Computed values

MoCoNi3Si7 [R3m, rhombohedral], substitutional germanium on the silicon site (GeSi) (site 5 of 7), substituted fraction x = 1/21 by r2SCAN meta-GGA => energy of substitution 0.57 eV
MgZn3O4 [P3m1, trigonal], substitutional iron on the zinc site (FeZn) (site 1 of 3), substituted fraction x = 1/12 by DFT (PBE) => energy of substitution 1.29 eV
Mo2S3Se [P3m1, trigonal], substitutional fluorine on the sulfur site (FS) (site 2 of 3), substituted fraction x = 1/12 by PBE+D3(BJ) => energy of substitution 0.04 eV
TiTaCN [R3m], Sb substituting for Ta, 1 in 7 by r²SCAN+D3(BJ)-ATM => energy of substitution 6.37 eV
SiGe [P-6m2, hexagonal], substitutional gallium on the silicon site (GaSi) (next to 4 Si), substituted fraction x = 1/16 by PET-OMat-S (machine-learned potential) => energy of substitution 0.30 eV
In2AsSb [P-4m2, tetragonal], substitutional tin on the arsenic site (SnAs), substituted fraction x = 1/8 by DFT (PBE) (remark: doubtful) => energy of substitution 0.86 eV
Au4PbBi [I-4m2, tetragonal], substitutional antimony on the bismuth site (SbBi), -0.8% biaxial strain in the (001) plane, 1/4 doping by DFT (PBE) => energy of substitution 0.27 eV
Mg4SiGe [P4/mmm], Bi substituting for Mg, 1 in 16 by r2SCAN meta-GGA (remark: doubtful: it includes the strain energy of another functional's geometry) => energy of substitution 2.16 eV
Sn2PtS2Se4 [Cm, monoclinic], substitutional bromine on the sulfur site (BrS) (next to 2 Pt and 1 Sn), substituted fraction x = 1/6 by PET-MAD-S 1.6 (machine-learned potential) (remark: doubtful: it includes the strain energy of another functional's geometry) => energy of substitution 0.08 eV
GeSi2O6 [C2, monoclinic], substitutional aluminum on the germanium site (AlGe), substituted fraction x = 1/4 by PET-OMat-S (machine-learned potential) => energy of substitution -2.00 eV
Al2GaBNP3 [Amm2], C substituting for N, 1 in 4 by MACE-MPA-0 (machine-learned potential) => energy of substitution 1.97 eV
CdZnSSe [P3m1], Al substituting for Cd (next to 1 S and 3 Se), 1 in 8 by DFT (PBE) => energy of substitution 0.01 eV